VWMn4 [P-3m1] by r2SCAN -> density of states within about 0.4 eV of the Fermi level 1.313 states/eV per atom, shear modulus (Hill average) 95.31 GPa, Young's modulus (Hill average) 258.3 GPa, elastic constant C11 437.1 GPa, elastic constant C12 243.7 GPa, elastic constant C13 211.8 GPa
V2Sn3Se10 [P-3m1], at 8 GPa by PBEsol+SOC -> density of states within about 0.4 eV of the Fermi level 0.398 states/eV per atom, largest spin moment on one atom 1.302 μB, largest orbital moment on one atom, in size 0.024 μB
InSb [Cmcm], +1.5% shear strain between [010] and [100] by r2SCAN -> density of states within about 0.4 eV of the Fermi level 0.379 states/eV per atom, shear stress 0.343 GPa
TaV5Nb [P-1], at 20 GPa by SOGGA11 -> density of states within about 0.4 eV of the Fermi level 1.375 states/eV per atom
Ru4Ti3Zr [C2/m] by PBEsol -> density of states within about 0.4 eV of the Fermi level 0.326 states/eV per atom, shear modulus (Hill average) 103.1 GPa, Young's modulus (Hill average) 267.8 GPa, Poisson's ratio (Hill average) 0.298, longitudinal speed of sound in a polycrystal 6.335 km/s, transverse speed of sound in a polycrystal 3.397 km/s
Ag3AsO4 (silver arsenate) [P-43n] by LDA -> density of states within about 0.4 eV of the Fermi level 0.319 states/eV per atom
Ag3Ba2Sn3SrY3 [Imm2] by PBEsol -> density of states within about 0.4 eV of the Fermi level 0.603 states/eV per atom
NbRe3Se6Te2 [P3m1] by rev-vdW-DF2 -> density of states within about 0.4 eV of the Fermi level 0.841 states/eV per atom
O8TiVW2 [Cmmm] by r²SCAN-L (remark: not the ground state) -> density of states within about 0.4 eV of the Fermi level 0.329 states/eV per atom, spin polarisation near the Fermi level 35.31 %, largest spin moment on one atom 1.818 μB
CaO6Pb2Ru [R-3], R-3 ordering, 50% unlike pairs by r2SCAN -> density of states within about 0.4 eV of the Fermi level 0.204 states/eV per atom, spin polarisation near the Fermi level 37.65 %, largest spin moment on one atom 1.527 μB, energy relative to the R-3 order with 57% unlike pairs 61.20 meV/atom
Mo2Se8SnW [P3m1], using the WMo2VSe8 cell parameters by LDA -> density of states within about 0.4 eV of the Fermi level 0.222 states/eV per atom
AgO8P2Rh [C2/m], (001) biaxial strain, ε = +3% by PBEsol -> density of states within about 0.4 eV of the Fermi level 0.527 states/eV per atom, largest spin moment on one atom 0.000 μB
V8N [P42/mnm] by HSE06 -> density of states within about 0.4 eV of the Fermi level 0.690 states/eV per atom
Ag2Cu3PdSn6 [P3m1], uniaxially strained by +2% along [0001] by vdW-DF-cx -> density of states within about 0.4 eV of the Fermi level 0.367 states/eV per atom
HfMoO9Ti [P4mm] by HSE06 (remark: doubtful: it relaxed to a cell whose proportions differ from the given one's by over 8%) -> density of states within about 0.4 eV of the Fermi level 0.073 states/eV per atom, spin polarisation near the Fermi level -90.14 %, largest spin moment on one atom 1.761 μB
GdY3Cu2O8 [Amm2] by PBEsol -> density of states within about 0.4 eV of the Fermi level 0.121 states/eV per atom, spin polarisation near the Fermi level 6.80 %, largest spin moment on one atom 6.838 μB